Calculated properties

* the reaction cyclo[CH(CH2CH3)CH2CH2CH2CH2]* → cyclo[C(CH2CH3)CH2CH2CH2CH2]* + H* on Co(0001): rev-vdW-DF2 breaking C-H bond distance at the TS 1.67 Å, TS imaginary mode frequency with a frozen slab (absolute value) 870 cm⁻¹, q_ads(TS), net Bader charge -0.26 e, zero-point energy correction to the forward activation energy -0.18 eV
* L12 Al3Sc [Pm-3m], Zr on Al's site: DFT-PBEsol (remark: not checked against measurements) relaxation volume 12.8 Å3, lower bound over defect orientations of the formation energy change per unit tensile biaxial strain in the (001) plane -130 meV/%, upper bound over defect orientations of the formation energy change per unit tensile biaxial strain in the (001) plane -83 meV/%, strain derivative of the defect formation energy for uniaxial stress along [100] (tensile strain positive), minimum over defect orientations -73 meV/%, strain derivative of the defect formation energy for uniaxial stress along [100] (tensile strain positive), maximum over defect orientations -34 meV/%